Computed values

| Formula | Symmetry | System | Method | Result |
|---|---|---|---|---|
| BaCrNiAs2 | I-4m2 | neutral Cr vacancy, 25-atom cell | PBEsol+DMFT | maximum PM-phase persistent d-shell moment 1.129 Bohr magnetons; highest instantaneous on-site magnetic moment of the d electrons 2.364 Bohr magnetons |
| double perovskite barium dysprosium niobate | - | substitutional chlorine on the oxygen site, 16.7% Cl | PBEsol+DMFT | maximum PM-phase persistent d-shell moment 0.813 Bohr magnetons; highest instantaneous on-site magnetic moment of the d electrons 1.484 Bohr magnetons |
| α-TiAu | - | substitutional zirconium on the gold site, 25% Zr | PBEsol+DMFT | maximum PM-phase persistent d-shell moment 0.293 Bohr magnetons; highest instantaneous on-site magnetic moment of the d electrons 1.686 Bohr magnetons |
| RuIrCuAl | P4mm | (110) surface, 10.1 Å film | PBEsol+DMFT | maximum PM-phase persistent d-shell moment 0.219 Bohr magnetons; highest instantaneous on-site magnetic moment of the d electrons 1.537 Bohr magnetons; ratio of the quasiparticle effective mass to the band mass 1.108 |
| C1 La1 Mo2 Si2 | No. 123 | - | PBEsol+DMFT | maximum PM-phase persistent d-shell moment 0.134 Bohr magnetons; highest instantaneous on-site magnetic moment of the d electrons 1.729 Bohr magnetons |
| Mn8 N1 | - | (111) film, about 8 Å thick, with Fe for the outermost Mn | PBEsol+DMFT | maximum PM-phase persistent d-shell moment 2.062 Bohr magnetons; highest instantaneous on-site magnetic moment of the d electrons 2.549 Bohr magnetons; ratio of the quasiparticle effective mass to the band mass 3.115 |
| Al3 Fe5 | No. 229 | - | PBEsol+DMFT | maximum PM-phase persistent d-shell moment 2.326 Bohr magnetons; highest instantaneous on-site magnetic moment of the d electrons 2.617 Bohr magnetons |
| Br1 Co1 Te1 | No. 12 | - | PBEsol+DMFT | maximum PM-phase persistent d-shell moment 0.052 Bohr magnetons; highest instantaneous on-site magnetic moment of the d electrons 1.353 Bohr magnetons |
| Hf1 Ru2 Ta1 | No. 225 | - | PBEsol+DMFT | maximum PM-phase persistent d-shell moment 0.140 Bohr magnetons; highest instantaneous on-site magnetic moment of the d electrons 1.486 Bohr magnetons; ratio of the quasiparticle effective mass to the band mass 1.125 |
| Co1 Fe1 Pt2 | No. 8 | - | PBEsol+DMFT | maximum PM-phase persistent d-shell moment 2.539 Bohr magnetons; highest instantaneous on-site magnetic moment of the d electrons 2.792 Bohr magnetons |
| As1 Co5 Cr1 | No. 123 | neutral arsenic monovacancy, 28-atom cell | PBEsol+DMFT | maximum PM-phase persistent d-shell moment 0.659 Bohr magnetons; highest instantaneous on-site magnetic moment of the d electrons 2.313 Bohr magnetons |
| Pt1 V2 | No. 139 | - | PBEsol+DMFT | maximum PM-phase persistent d-shell moment 0.315 Bohr magnetons; highest instantaneous on-site magnetic moment of the d electrons 1.933 Bohr magnetons; ratio of the quasiparticle effective mass to the band mass 1.355 |
| AgCrTiS4 | P2/m | Cd substituting for Cr, 1 in 4 | PBEsol+DMFT | maximum PM-phase persistent d-shell moment 3.081 Bohr magnetons; highest instantaneous on-site magnetic moment of the d electrons 3.313 Bohr magnetons |
| Y4NbN5 | I4 | (110) surface, 5.3 Å film | PBEsol+DMFT | maximum PM-phase persistent d-shell moment 0.155 Bohr magnetons; highest instantaneous on-site magnetic moment of the d electrons 1.553 Bohr magnetons; ratio of the quasiparticle effective mass to the band mass 1.047 |
| Co2 Mn1 Sn1 | No. 225 | substitutional platinum on the manganese site, 1 in 8 | PBEsol+DMFT | maximum PM-phase persistent d-shell moment 3.551 Bohr magnetons; highest instantaneous on-site magnetic moment of the d electrons 3.703 Bohr magnetons |
| Ni1 Pd2 Sn1 | No. 123 | - | PBEsol+DMFT | maximum PM-phase persistent d-shell moment 0.190 Bohr magnetons; highest instantaneous on-site magnetic moment of the d electrons 0.991 Bohr magnetons; ratio of the quasiparticle effective mass to the band mass 1.800 |